First-principles data

When hole carriers in InSbSe (space group No. 8) is calculated with r2SCAN+SOC, the Seebeck coefficient α for a doping density of 1e+18/cm³ at 600 K is 605 uV/K, the Seebeck coefficient α for a doping density of 1e+19/cm³ at 600 K is 408 uV/K, the Seebeck coefficient α for a doping density of 1e+20/cm³ at 600 K is 220 uV/K and the Seebeck coefficient α for a doping density of 1e+21/cm³ at 600 K is 74 uV/K.

When electrons as charge carriers in half-Heusler PtSnTi (space group No. 216) is calculated with r2SCAN+SOC (remark: The undoped crystal's own electrons and holes change the coefficient by 10 μV/K or more up to 10¹⁸ per cm³ at 600 K and up to 10¹⁹ at 900 K, and the second set's often at heavier doping and lower temperature too. Those values hang on the gap, and on giving electrons and holes the same relaxation time), the Seebeck coefficient α for a doping density of 1e+18/cm³ at 600 K is -742 uV/K, the Seebeck coefficient α for a doping density of 1e+19/cm³ at 600 K is -555 uV/K, the Seebeck coefficient α for a doping density of 1e+20/cm³ at 600 K is -360 uV/K and the Seebeck coefficient α for a doping density of 1e+21/cm³ at 600 K is -184 uV/K.

When electrons as charge carriers in alpha-As2BaZn2 is calculated with HSE06+SOC, the Seebeck coefficient α for a doping density of 1e+18/cm³ at 600 K is -484 uV/K, the Seebeck coefficient α for a doping density of 1e+19/cm³ at 600 K is -290 uV/K and the Seebeck coefficient α for a doping density of 1e+20/cm³ at 600 K is -120 uV/K.

When electrons as charge carriers in F4MgSr (space group No. 36) is calculated with r2SCAN+SOC, the Seebeck coefficient α for a doping density of 1e+18/cm³ at 600 K is -511 uV/K, the Seebeck coefficient α for a doping density of 1e+19/cm³ at 600 K is -315 uV/K and the Seebeck coefficient α for a doping density of 1e+20/cm³ at 600 K is -137 uV/K.

We ran HSE06+SOC on electrons as charge carriers in BiO8V2Y (space group No. 119) and found that its Seebeck coefficient α for a doping density of 1e+18/cm³ at 600 K is -738 uV/K, its Seebeck coefficient α for a doping density of 1e+19/cm³ at 600 K is -539 uV/K, its Seebeck coefficient α for a doping density of 1e+20/cm³ at 600 K is -342 uV/K and its Seebeck coefficient α for a doping density of 1e+21/cm³ at 600 K is -150 uV/K.

When holes in LaSc3S6 (space group P21/m) is calculated with r2SCAN+SOC (remark: The undoped crystal's own electrons and holes change the coefficient by 10 μV/K or more up to 10¹⁸ per cm³ at 900 K, and the second set's often at heavier doping and lower temperature too. Those values hang on the gap, and on giving electrons and holes the same relaxation time. r2SCAN usually makes a gap too narrow. HSE06 gives these bands a gap of 1.45 eV), the Seebeck coefficient α for a doping density of 1e+18/cm³ at 600 K is 536 uV/K, the Seebeck coefficient α for a doping density of 1e+19/cm³ at 600 K is 339 uV/K, the Seebeck coefficient α for a doping density of 1e+20/cm³ at 600 K is 155 uV/K and the Seebeck coefficient α for a doping density of 1e+21/cm³ at 600 K is 27 uV/K.

We ran r2SCAN+SOC on electrons as charge carriers in Ge-fresnoite (Ba2Ge2O8Ti) (space group No. 100) and found that its Seebeck coefficient α for a doping density of 1e+18/cm³ at 600 K is -761 uV/K, its Seebeck coefficient α for a doping density of 1e+19/cm³ at 600 K is -563 uV/K, its Seebeck coefficient α for a doping density of 1e+20/cm³ at 600 K is -365 uV/K and its Seebeck coefficient α for a doping density of 1e+21/cm³ at 600 K is -169 uV/K.

We ran r2SCAN+SOC on hole carriers in Ag2F8PdSn (space group No. 2) (remark: The undoped crystal's own electrons and holes change the coefficient by 10 μV/K or more up to 10¹⁸ per cm³ at 900 K, and the second set's often at heavier doping and lower temperature too. Those values hang on the gap, and on giving electrons and holes the same relaxation time. r2SCAN usually makes a gap too narrow. HSE06 gives these bands a gap of 2.94 eV; The holes are so heavy that they may hop rather than move in bands, which the calculation assumes) and found that its Seebeck coefficient α for a doping density of 1e+18/cm³ at 600 K is 810 uV/K, its Seebeck coefficient α for a doping density of 1e+19/cm³ at 600 K is 612 uV/K, its Seebeck coefficient α for a doping density of 1e+20/cm³ at 600 K is 413 uV/K and its Seebeck coefficient α for a doping density of 1e+21/cm³ at 600 K is 210 uV/K.

When hole carriers in marcasite-type As2Ru is calculated with HSE06+SOC, the Seebeck coefficient α for a doping density of 1e+18/cm³ at 600 K is 628 uV/K, the Seebeck coefficient α for a doping density of 1e+19/cm³ at 600 K is 432 uV/K, the Seebeck coefficient α for a doping density of 1e+20/cm³ at 600 K is 252 uV/K and the Seebeck coefficient α for a doping density of 1e+21/cm³ at 600 K is 127 uV/K.

When electrons as charge carriers in AlAsO6Zn2 (space group No. 15) is calculated with HSE06+SOC, the Seebeck coefficient α for a doping density of 1e+18/cm³ at 600 K is -441 uV/K, the Seebeck coefficient α for a doping density of 1e+19/cm³ at 600 K is -248 uV/K and the Seebeck coefficient α for a doping density of 1e+20/cm³ at 600 K is -89 uV/K.

We ran HSE06+SOC on hole carriers in CaF8In2 (space group No. 12) (remark: The holes are so heavy that they may hop rather than move in bands, which the calculation assumes) and found that its Seebeck coefficient α for a doping density of 1e+18/cm³ at 600 K is 883 uV/K, its Seebeck coefficient α for a doping density of 1e+19/cm³ at 600 K is 684 uV/K, its Seebeck coefficient α for a doping density of 1e+20/cm³ at 600 K is 486 uV/K and its Seebeck coefficient α for a doping density of 1e+21/cm³ at 600 K is 288 uV/K.

We ran HSE on electrons in Er2MgGe2 (space group P4/mbm) and found that its Seebeck coefficient α for a doping density of 1e+18/cm³ at 600 K is 2 uV/K, its Seebeck coefficient α for a doping density of 1e+19/cm³ at 600 K is 2 uV/K, its Seebeck coefficient α for a doping density of 1e+20/cm³ at 600 K is 2 uV/K and its Seebeck coefficient α for a doping density of 1e+21/cm³ at 600 K is 4 uV/K.

We ran r2SCAN+SOC on hole carriers in As2S5 (space group No. 15) and found that its Seebeck coefficient α for a doping density of 1e+18/cm³ at 600 K is 702 uV/K, its Seebeck coefficient α for a doping density of 1e+19/cm³ at 600 K is 503 uV/K, its Seebeck coefficient α for a doping density of 1e+20/cm³ at 600 K is 307 uV/K and its Seebeck coefficient α for a doping density of 1e+21/cm³ at 600 K is 128 uV/K.

We ran r2SCAN+SOC on electrons in MoO3 (space group Pnma) and found that its Seebeck coefficient α for a doping density of 1e+18/cm³ at 600 K is -689 uV/K, its Seebeck coefficient α for a doping density of 1e+19/cm³ at 600 K is -491 uV/K, its Seebeck coefficient α for a doping density of 1e+20/cm³ at 600 K is -294 uV/K and its Seebeck coefficient α for a doping density of 1e+21/cm³ at 600 K is -107 uV/K.

We ran HSE06+SOC on hole carriers in C6H6CdINO3 (space group No. 2) (remark: The holes are so heavy that they may hop rather than move in bands, which the calculation assumes) and found that its Seebeck coefficient α for a doping density of 1e+18/cm³ at 600 K is 738 uV/K, its Seebeck coefficient α for a doping density of 1e+19/cm³ at 600 K is 539 uV/K, its Seebeck coefficient α for a doping density of 1e+20/cm³ at 600 K is 340 uV/K and its Seebeck coefficient α for a doping density of 1e+21/cm³ at 600 K is 130 uV/K.

When electrons as charge carriers in Cl7Cs3Mg2 (space group No. 139) is calculated with r2SCAN+SOC, the Seebeck coefficient α for a doping density of 1e+18/cm³ at 600 K is -488 uV/K, the Seebeck coefficient α for a doping density of 1e+19/cm³ at 600 K is -292 uV/K and the Seebeck coefficient α for a doping density of 1e+20/cm³ at 600 K is -119 uV/K.

When electrons in BaSe3 (space group P-421m) is calculated with r2SCAN+SOC, the Seebeck coefficient α for a doping density of 1e+18/cm³ at 600 K is -608 uV/K, the Seebeck coefficient α for a doping density of 1e+19/cm³ at 600 K is -412 uV/K, the Seebeck coefficient α for a doping density of 1e+20/cm³ at 600 K is -232 uV/K and the Seebeck coefficient α for a doping density of 1e+21/cm³ at 600 K is -111 uV/K.

When hole carriers in Ag4HfTe4 (space group No. 121) is calculated with HSE06+SOC, the Seebeck coefficient α for a doping density of 1e+18/cm³ at 600 K is 622 uV/K, the Seebeck coefficient α for a doping density of 1e+19/cm³ at 600 K is 425 uV/K, the Seebeck coefficient α for a doping density of 1e+20/cm³ at 600 K is 238 uV/K and the Seebeck coefficient α for a doping density of 1e+21/cm³ at 600 K is 100 uV/K.

When hole carriers in BO3Rh (space group No. 167) is calculated with r2SCAN+SOC (remark: The undoped crystal's own electrons and holes change the coefficient by 10 μV/K or more up to 10¹⁸ per cm³ at 900 K, and the second set's often at heavier doping and lower temperature too. Those values hang on the gap, and on giving electrons and holes the same relaxation time. r2SCAN usually makes a gap too narrow. HSE06 gives these bands a gap of 3.13 eV), the Seebeck coefficient α for a doping density of 1e+18/cm³ at 600 K is 876 uV/K, the Seebeck coefficient α for a doping density of 1e+19/cm³ at 600 K is 678 uV/K, the Seebeck coefficient α for a doping density of 1e+20/cm³ at 600 K is 479 uV/K and the Seebeck coefficient α for a doping density of 1e+21/cm³ at 600 K is 281 uV/K.

When hole carriers in CaCuSeTe2Y (space group No. 63) is calculated with HSE06+SOC, the Seebeck coefficient α for a doping density of 1e+18/cm³ at 600 K is 482 uV/K, the Seebeck coefficient α for a doping density of 1e+19/cm³ at 600 K is 292 uV/K, the Seebeck coefficient α for a doping density of 1e+20/cm³ at 600 K is 149 uV/K and the Seebeck coefficient α for a doping density of 1e+21/cm³ at 600 K is 57 uV/K.

We ran r2SCAN+SOC on electrons in CsCu3O2 (space group P-3m1) and found that its Seebeck coefficient α for a doping density of 1e+18/cm³ at 600 K is -678 uV/K, its Seebeck coefficient α for a doping density of 1e+19/cm³ at 600 K is -480 uV/K, its Seebeck coefficient α for a doping density of 1e+20/cm³ at 600 K is -287 uV/K and its Seebeck coefficient α for a doping density of 1e+21/cm³ at 600 K is -121 uV/K.

We ran HSE06+SOC on electrons in Sr3V2O8 (space group R-3m) and found that its Seebeck coefficient α for a doping density of 1e+18/cm³ at 600 K is -752 uV/K, its Seebeck coefficient α for a doping density of 1e+19/cm³ at 600 K is -554 uV/K, its Seebeck coefficient α for a doping density of 1e+20/cm³ at 600 K is -356 uV/K and its Seebeck coefficient α for a doping density of 1e+21/cm³ at 600 K is -162 uV/K.

When hole carriers in As2BaP (space group No. 12) is calculated with r2SCAN+SOC (remark: The undoped crystal's own electrons and holes change the coefficient by 10 μV/K or more up to 10¹⁸ per cm³ at 600 K and up to 10¹⁹ at 900 K, and the second set's often at heavier doping and lower temperature too. Those values, of which some even have their sign reversed, hang on the gap, and on giving electrons and holes the same relaxation time. r2SCAN usually makes a gap too narrow. HSE06 gives these bands a gap of 0.91 eV), the Seebeck coefficient α for a doping density of 1e+18/cm³ at 600 K is 542 uV/K, the Seebeck coefficient α for a doping density of 1e+19/cm³ at 600 K is 385 uV/K, the Seebeck coefficient α for a doping density of 1e+20/cm³ at 600 K is 200 uV/K and the Seebeck coefficient α for a doping density of 1e+21/cm³ at 600 K is 85 uV/K.

When electrons in C6H15NO8 (space group P21) is calculated with HSE06+SOC (remark: The electrons are so heavy that they may hop rather than move in bands, which the calculation assumes), the Seebeck coefficient α for a doping density of 1e+18/cm³ at 600 K is -750 uV/K, the Seebeck coefficient α for a doping density of 1e+19/cm³ at 600 K is -551 uV/K, the Seebeck coefficient α for a doping density of 1e+20/cm³ at 600 K is -352 uV/K and the Seebeck coefficient α for a doping density of 1e+21/cm³ at 600 K is -148 uV/K.

When electrons as charge carriers in GaNbPt (space group No. 216) is calculated with HSE06+SOC, the Seebeck coefficient α for a doping density of 1e+18/cm³ at 600 K is -514 uV/K, the Seebeck coefficient α for a doping density of 1e+19/cm³ at 600 K is -318 uV/K, the Seebeck coefficient α for a doping density of 1e+20/cm³ at 600 K is -145 uV/K and the Seebeck coefficient α for a doping density of 1e+21/cm³ at 600 K is -63 uV/K.

We ran HSE06+SOC on hole carriers in Se4Te3Y4 (space group No. 12) and found that its Seebeck coefficient α for a doping density of 1e+18/cm³ at 600 K is 692 uV/K, its Seebeck coefficient α for a doping density of 1e+19/cm³ at 600 K is 494 uV/K, its Seebeck coefficient α for a doping density of 1e+20/cm³ at 600 K is 299 uV/K and its Seebeck coefficient α for a doping density of 1e+21/cm³ at 600 K is 117 uV/K.

When electrons in Tl4GeS4 (space group Cc) is calculated with HSE06+SOC, the Seebeck coefficient α for a doping density of 1e+18/cm³ at 600 K is -667 uV/K, the Seebeck coefficient α for a doping density of 1e+19/cm³ at 600 K is -470 uV/K, the Seebeck coefficient α for a doping density of 1e+20/cm³ at 600 K is -277 uV/K and the Seebeck coefficient α for a doping density of 1e+21/cm³ at 600 K is -103 uV/K.

We ran r2SCAN+SOC on electrons in Ba5Bi2OSe (space group P4/mmm) (remark: The undoped crystal's own electrons and holes change the coefficient by 10 μV/K or more up to 10¹⁸ per cm³ at 600 K and up to 10¹⁹ at 900 K, and the second set's often at heavier doping and lower temperature too. Those values, of which some even have their sign reversed, hang on the gap, and on giving electrons and holes the same relaxation time. r2SCAN usually makes a gap too narrow. HSE06 gives these bands a gap of 0.44 eV) and found that its Seebeck coefficient α for a doping density of 1e+18/cm³ at 600 K is -129 uV/K, its Seebeck coefficient α for a doping density of 1e+19/cm³ at 600 K is -240 uV/K, its Seebeck coefficient α for a doping density of 1e+20/cm³ at 600 K is -117 uV/K and its Seebeck coefficient α for a doping density of 1e+21/cm³ at 600 K is -81 uV/K.

We ran HSE06+SOC on hole carriers in BaO6SnTe (space group No. 163) (remark: The holes are so heavy that they may hop rather than move in bands, which the calculation assumes) and found that its Seebeck coefficient α for a doping density of 1e+18/cm³ at 600 K is 852 uV/K, its Seebeck coefficient α for a doping density of 1e+19/cm³ at 600 K is 654 uV/K, its Seebeck coefficient α for a doping density of 1e+20/cm³ at 600 K is 456 uV/K and its Seebeck coefficient α for a doping density of 1e+21/cm³ at 600 K is 258 uV/K.

We ran HSE06+SOC on holes in cubic GeTe (space group Fm-3m) and found that its Seebeck coefficient α for a doping density of 1e+18/cm³ at 600 K is 276 uV/K, its Seebeck coefficient α for a doping density of 1e+19/cm³ at 600 K is 338 uV/K, its Seebeck coefficient α for a doping density of 1e+20/cm³ at 600 K is 201 uV/K and its Seebeck coefficient α for a doping density of 1e+21/cm³ at 600 K is 80 uV/K.

We ran HSE06+SOC on electrons in Cu2MgSiSe4 (space group Pmn21) and found that its Seebeck coefficient α for a doping density of 1e+18/cm³ at 600 K is -370 uV/K, its Seebeck coefficient α for a doping density of 1e+19/cm³ at 600 K is -185 uV/K and its Seebeck coefficient α for a doping density of 1e+20/cm³ at 600 K is -88 uV/K.

We ran r2SCAN+SOC on hole carriers in As7Ga8P (space group No. 216) and found that its Seebeck coefficient α for a doping density of 1e+18/cm³ at 600 K is 553 uV/K, its Seebeck coefficient α for a doping density of 1e+19/cm³ at 600 K is 357 uV/K, its Seebeck coefficient α for a doping density of 1e+20/cm³ at 600 K is 184 uV/K and its Seebeck coefficient α for a doping density of 1e+21/cm³ at 600 K is 76 uV/K.